Calculated properties

At the HISS level, an O vacancy near the interface of m-ZrO2(001) on a-SiO2 (3.5 Å into the monoclinic ZrO2 from interface 2, at a site bonded to 3 Zr, Fermi level at the VBM of monoclinic ZrO2, against O2 molecules) (remark: one site in one model; a nearby site is lower; a lower state of another sort isn't counted; not checked against measurements) shows a formation energy, charge state +1 of 1.91 eV. At the binary-encounter-Bethe (BEB) theory on Hartree-Fock orbitals with an ωB97M-V threshold level, gaseous SiHMe (name: hydrido(methyl)silicon) (remark: this method missed its lab check) shows a maximum of the total ionization cross section σ_ion(E) for electron collisions of 7.35 Å². According to HSE06-D3(BJ)//r2SCAN+rVV10, the ligand transfer F* + Al(CH3)3 → CH3* + AlF(CH3)2, which hands CH3 to a top Al atom (originally bonded to 2 O and 2 F; already with 1 CH3 in place of as many F) on fluorinated alpha-Al2O3(0001), 10.2 F/nm² (1.37 nm² cell) (remark: r2SCAN+rVV10 missed its lab check on barriers; a higher saddle may lie on the way; a lower path may exist; the saddle may be that of another motion; the starting surface has a lower form) has an intrinsic activation energy (relative to the adsorbed reactant) of 0.88 eV and a saddle-point energy relative to the separated reactants of -0.51 eV. According to PBEsol, the band of the antisymmetric C-H stretch of CH3 bonded to N (the lower in wavenumber of 2 such; 6 modes per cell) at the reacting site after the step Ge-O-H* + Hf(NMe2)4 → Ge-O-Hf(NMe2)3* + HNMe2 (earlier: GeCl4 binds at O-H and loses Cl as HCl, then H2O replaces the grafted group's Cl with OH, releasing HCl (three times)) on α-cristobalite SiO2(101) surface with 4.9 single silanol groups per nm² (1.6 nm² cell) (remark: not checked against measurements; the product may have lower forms; rough, from few k-points) has an absolute IR intensity A per cell (E ∥ surface, both directions summed) of 100 km/mol. At the RPBE on r2SCAN geometries level, a tungsten dopant on a molybdenum site in cubic AlMo3 in Pm-3n (rich limits set by the pure elements or spontaneous vacancies, ignoring other compounds) (remark: not checked against measurements) shows a dissolution energy of W from bulk W (Mo-rich) of 0.22 eV and a dissolution energy of W from bulk W (Al-rich) of -0.09 eV. At the r2SCAN+rVV10 level, antipolar orthorhombic (Pbca) Hf0.5Zr0.5O2 doped with 6.25 cat.% Na, charge-compensated by oxygen vacancies on 4.69% of the O sites (stress-free, one quasi-random Hf15Zr15Na2O61 cell) shows a Bader charge of Na (average) of 0.88 e, a Bader charge of Hf (average) of 2.72 e, a Bader charge of Zr (average) of 2.67 e and a Bader charge of O (average) of -1.35 e. According to CCSD(T)//ωB97X-D3(BJ), the gas-phase ion-pair formation e⁻ + Co(CO)3(NO) → Co(CO)2(NO)⁻ + CO⁺ + e⁻ (remark: not checked against measurements; some of this molecule's thresholds have a large triples correction) has a thermochemical threshold at 0 K of 13.91 eV. At the DD-PBE0 on HSE06 geometries level, the hydrogen-magnesium pair (H_i–Mg_C) in cubic diamond (C) (charge 0, spin 1/2, about Cs symmetry, nucleus: C with 4 C at 1.46 to 1.56 Å, 1.46 Å from the atom with the most spin, mean of 2 alike) shows a ¹³C Fermi contact term a of -10.9 MHz, a ¹³C anisotropic hyperfine parameter b (A∥ = a + 2b) of 1.41 MHz and an integrated spin magnetization in the atom's Voronoi volume of 0.002 electrons. At the r2SCAN level, an O atom (bonded to 3 Ga; 3.11 Å from the defect) at interstitial H (charge -1; as a hydroxyl; nearest metals Ga at 2.3 Å, Ga at 2.5 Å, Ga at 2.6 Å, Ga at 2.7 Å and Ga at 2.9 Å) in amorphous ternary oxide containing indium and gallium in a mole ratio of 1 to 5 (remark: not checked against measurements; a learned potential made the glass; metals trap two of the electrons, and in HSE06 such forms are almost never as stable as charge +1; includes a lasting rearrangement of the glass; without the cell's charged background, about 0.2 eV higher per unit of positive charge; with the core hole its sign may differ) shows an initial-state O 1s core-level binding energy shift relative to the O average in the defect-free film of -0.07 eV and a defect-induced initial-state shift in the O 1s binding energy of the same atom of -0.63 eV. According to DD-PBE0 on HSE06 geometries, the nitrogen-silver pair (N_O–Ag_Zn) in wurtzite ZnO (charge +3, spin 1/2, about Cs symmetry, nucleus: O with 3 Zn at 1.93 to 2.02 Å and 1 Ag at 2.00 Å, 3.11 Å from the atom with the most spin, mean of 2 alike) has a ¹⁷O isotropic hyperfine coupling constant of 2.06 MHz, an anisotropic ¹⁷O hyperfine coupling constant b (A∥ = a + 2b) of 6.82 MHz, a ¹⁷O C_Q of -2.63 MHz and an integrated spin magnetization in the atom's Voronoi volume of -0.041 electrons. At the rev-vdW-DF2 level, an ordered monolayer of the thiol C11H24S (R-SH → RS* + ½ H2, R = undecyl) on bare Al(111) (3.63 molecules per nm², 1 per cell) (remark: not checked against measurements) shows a work function of the surface without the monolayer of 4.27 eV. At the r2SCAN level, H_O (one H on an O site) in amorphous In-W-Zn oxide with In:W:Zn = 3:1:2 (mean over sites) (remark: a learned potential made the glass; not checked against measurements; the RPA puts such levels lower in energy; single trapped electrons weren't searched, and may be lower in hybrids; at some sites another trap is over 1 eV lower) shows a (1+/1−) transition level below the conduction band of -0.36 eV and an energy of the conduction band minimum relative to the (+1/-1) transition level, after any downhill hop at each charge of -0.52 eV. According to HSE06-D3(BJ) on r2SCAN+rVV10 geometries, one Cl atom on a free-standing trigonal-prismatic (1H) WS2 monolayer with one missing S in each face at the closest possible spacing (remark: r2SCAN+rVV10 missed the one such barrier measured; bonds of the sheet break open; the atom probably desorbs more easily than it passes; partly strain, at r2SCAN+rVV10's lattice constant) has an activation energy for crossing the sheet from the site where it lands of 3.78 eV. According to B3LYP-D4/C-PCM, the first transition state in the aqueous oxidation of the Si-Si bond of Si(OH)3-SiH2SiH3 (a cluster model of silicon) by HO2⁻ (3 further explicit waters, etchant at 1 mol/L, multistep oxidation; at this point: Si-O forms) has a Si-Si bond distance (bond to the leaving group) of 2.335 Å, an imaginary-mode frequency ν_i (magnitude) of 129 1/cm, a d(Si–O) of the forming bond of 2.379 Å and a ∠(forming bond, bond to LG) of 75 deg. At the HSE06 level, the zirconium-zinc pair (Zr_Al–Zn_Al) in wurtzite AlN (charge +1, spin 1/2, about Cs symmetry, nucleus: N with 3 Al at 1.85 to 1.88 Å and 1 Zn at 1.96 Å, 3.3 Å from the atom with the most spin, mean of 2 alike) shows a ¹⁴N Fermi contact hyperfine constant of 2.24 MHz, a ¹⁴N dipolar HFCC A_dip (A∥ = A_iso + 2A_dip) of 3.01 MHz, a ¹⁴N nuclear quadrupole coupling constant of 1.05 MHz, an EFG asymmetry parameter η of 0.40, an integrated spin magnetization in the atom's Voronoi volume of 0.055 electrons and an atomic s spin population ρ_s (PAW sphere) of 0.002 electrons. At the r2SCAN+rVV10//rev-vdW-DF2 level, CH3OH* on Si/Ti-terminated Ti5Si3(0001) (remark: the same calculation in rev-vdW-DF2 missed its lab check; run without spin, with rev-vdW-DF2's change with spin added; the program warned about an electronic state) shows an energy of adsorption (negative = exothermic) of -1.19 eV and a formation energy relative to CH4(g), H2O(g) and H2(g) of 0.09 eV.